First-principles data

* Ca4Cu4As2BiSb in Imm2: DFT (PBEsol) (remark: doubtful: the cell and its end members may not have kept one structure) energy of mixing from Ca2Cu2AsSb and Ca2Cu2AsBi in the P-6m2 structure -0.368 meV/atom